Computed values

CuInCr2Se6 (#146)
functional: DFT-PBEsol
density: 6.317 g/cm³
mean distance to the closest neighbouring atom: 2.486 Å
lattice parameter a: 6.416 Å
unit-cell edge length c: 16.73 Å
mean bond length between the In site and its 7 nearest neighbours: 2.799 Å